Calculated properties

1. P63/mmc Mg(0001) on a P-62m SrAs(10-10) substrate: r2SCAN+rVV10 with HSE06 band edges (remark: this method failed a lab check: a barrier's change between two metals on one substrate) ΦBn -0.131 eV, ΦBp 0.702 eV
2. I4/mmm NbPd3(001) on P-43m Cu3NbSe4(100): r2SCAN+rVV10 with HSE06 band edges (remark: this method failed a lab check: a barrier's change between two metals on one substrate) ΦBn 0.784 eV, ΦBp 1.36 eV
3. I4/mmm MoSi2(101) on an I-42d SiO2(101) substrate, lattice match 3: r2SCAN+rVV10 with HSE06 band edges (remark: this method failed a lab check: a barrier's change between two metals on one substrate) ΦBn 3.12 eV, ΦBp 4.70 eV
4. I41/amd Sn(101) on an I41/amd HfSiO4(100) substrate: r2SCAN+rVV10 with HSE06 band edges (remark: this method failed a lab check: a barrier's change between two metals on one substrate) ΦBn 2.55 eV, ΦBp 4.74 eV
5. Im-3m Nb(100) on a Pbcn BiVO4(010) substrate: r2SCAN+rVV10 with HSE06 band edges (remark: this method failed a lab check: a barrier's change between two metals on one substrate) ΦBn 0.426 eV, ΦBp 3.12 eV
6. Fm-3m La(100) on a F-43m AlP(110) substrate: r2SCAN+rVV10 with HSE06 band edges (remark: this method failed a lab check: a barrier's change between two metals on one substrate) ΦBn 0.622 eV, ΦBp 1.64 eV
7. Mo(110) contact to WSSe monolayer (Se side down): r2SCAN+rVV10 with HSE06 band edges (remark: this method failed a lab check: a barrier's change between two contacts, against spectra) ΦBn 0.891 eV, ΦBp 1.04 eV
8. Pm-3m LuMg(111) on a P21/c La2Si2O7(001) substrate, lattice match 2: r2SCAN+rVV10 with HSE06 band edges (remark: this method failed a lab check: a barrier's change between two metals on one substrate) ΦBn 1.48 eV, ΦBp 5.47 eV
9. P42/mnm RuO2(101) on Pnma Sr2Sn(101): r2SCAN+rVV10 with HSE06 band edges (remark: this method failed a lab check: a barrier's change between two metals on one substrate) ΦBn 0.393 eV, ΦBp 0.135 eV
10. Fm-3m TiN(100) on a P-421m BaS3(001) substrate: r2SCAN+rVV10 with HSE06 band edges (remark: this method failed a lab check: a barrier's change between two metals on one substrate) ΦBn 0.342 eV, ΦBp 2.11 eV
11. Sn(100) contact to Sb2Te3 monolayer: r2SCAN+rVV10 with HSE06 band edges (remark: this method failed a lab check: a barrier's change between two contacts, against spectra) ΦBn -0.111 eV, ΦBp 0.845 eV
12. Fm-3m Cu(111) on a Cc Ga2Se3(010) substrate, lattice match 2: r2SCAN+rVV10 with HSE06 band edges (remark: this method failed a lab check: a barrier's change between two metals on one substrate) ΦBn 0.803 eV, ΦBp 1.25 eV
13. Fm-3m Cu(100) on a Pmc21 InGaN2(100) [wurtzite (11-20)] substrate: r2SCAN+rVV10 with HSE06 band edges (remark: this method failed a lab check: a barrier's change between two metals on one substrate) ΦBn 0.264 eV, ΦBp 1.33 eV
14. Pm-3m TiRu(100) on a Pbam Bi2Al4O9(010) substrate: r2SCAN+rVV10 with HSE06 band edges (remark: this method failed a lab check: a barrier's change between two metals on one substrate) ΦBn 0.677 eV, ΦBp 3.18 eV
15. Fm-3m TiN(100) on a R-3m B6As(10-11) substrate: r2SCAN+rVV10 with HSE06 band edges (remark: this method failed a lab check: a barrier's change between two metals on one substrate) ΦBn 2.04 eV, ΦBp 1.35 eV
16. P63/mmc Zr(0001) on a Pbcm PbO(100) substrate: r2SCAN+rVV10 with HSE06 band edges (remark: this method failed a lab check: a barrier's change between two metals on one substrate) ΦBn 0.363 eV, ΦBp 2.54 eV
17. P42/mnm MoO2(100) on Amm2 BaTiO3(100): r2SCAN+rVV10 with HSE06 band edges (remark: this method failed a lab check: a barrier's change between two metals on one substrate) ΦBn 2.83 eV, ΦBp 0.684 eV
18. Ni(001)/SnO2(100) (rutile type): r2SCAN+rVV10 with HSE06 band edges ΦBn -0.285 eV
19. P4/mmm TiAlN2(001) [rock salt (100)] on I-43m Li3NbO4(100): r2SCAN+rVV10 with HSE06 band edges (remark: this method failed a lab check: a barrier's change between two metals on one substrate) ΦBn 0.561 eV, ΦBp 4.92 eV
20. Fm-3m Cu(110) on Cmce Ta3I7(001): r2SCAN+rVV10 with HSE06 band edges (remark: this method failed a lab check: a barrier's change between two metals on one substrate) ΦBn 0.523 eV, ΦBp 0.720 eV
21. Hf on InGaAs2(110): r2SCAN with HSE06 band edges (remark: this method failed a lab check: a barrier's change between two contacts on one III–V crystal; this method failed a lab check: a barrier's change between two nitrides or other such compounds on Si or Ge) ΦBn -0.101 eV, ΦBp 0.620 eV
22. C2/m Nb2Se(001) on C2/m AlWO4(20-1): r2SCAN+rVV10 with HSE06 band edges (remark: this method failed a lab check: a barrier's change between two metals on one substrate) ΦBn 0.325 eV, ΦBp 2.01 eV
23. R-3c Zr3O(0001) on a Pm-3m Mg3NF3(100) substrate: r2SCAN+rVV10 with HSE06 band edges (remark: this method failed a lab check: a barrier's change between two metals on one substrate) ΦBn 1.66 eV, ΦBp 3.82 eV
24. Pm-3m LaB6(111) on a P63/mmc MgMoN2(0001) substrate: r2SCAN+rVV10 with HSE06 band edges (remark: this method failed a lab check: a barrier's change between two metals on one substrate) ΦBn 1.49 eV, ΦBp -0.215 eV
25. P-6m2 NbN(10-10) on I-42d CdGeAs2(100): r2SCAN+rVV10 with HSE06 band edges (remark: this method failed a lab check: a barrier's change between two metals on one substrate) ΦBn 0.167 eV, ΦBp 0.286 eV
26. Cu(001) on YF3(111) (β-YF3 structure): r2SCAN+rVV10 with HSE06 band edges ΦBn 3.95 eV
27. Fm-3m Pt(100) on an I-43d Bi4Si3O12(100) substrate: r2SCAN+rVV10 with HSE06 band edges (remark: this method failed a lab check: a barrier's change between two metals on one substrate) ΦBn 3.03 eV, ΦBp 1.80 eV
28. Fd-3m YRh2(110) on a P21/c Ba2TiO4(10-1) substrate: r2SCAN+rVV10 with HSE06 band edges (remark: this method failed a lab check: a barrier's change between two metals on one substrate) ΦBn 1.88 eV, ΦBp 3.88 eV
29. Fm-3m TiN(100) on a Pmn21 AgCd2GaS4(100) substrate: r2SCAN+rVV10 with HSE06 band edges (remark: this method failed a lab check: a barrier's change between two metals on one substrate) ΦBn 0.836 eV, ΦBp 1.39 eV
30. Fm-3m YSe(100) on a P41212 SiO2(100) substrate: r2SCAN+rVV10 with HSE06 band edges (remark: this method failed a lab check: a barrier's change between two metals on one substrate) ΦBn 2.52 eV, ΦBp 5.04 eV
31. P63/mmc AuSn(0001) on an I-42d AgGaTe2(101) substrate: r2SCAN+rVV10 with HSE06 band edges (remark: this method failed a lab check: a barrier's change between two metals on one substrate) ΦBn 0.741 eV, ΦBp 0.318 eV
32. TiN(001)/TiO2(101) (anatase structure): r2SCAN+rVV10 with HSE06 band edges ΦBn 0.0787 eV